According to r²SCAN+rVV10, Fm-3m Pt(110)/F-43m AlAs(110) has a shortest distance across of 2.31 Å and an interface dipole of 0.84 eV.
At the r²SCAN+rVV10 level, P63/mmc PdTe(10-10)/P-4m2 AlInAs2(112) [zincblende (110)] shows a shortest distance across of 2.57 Å and an interface dipole of 0.13 eV.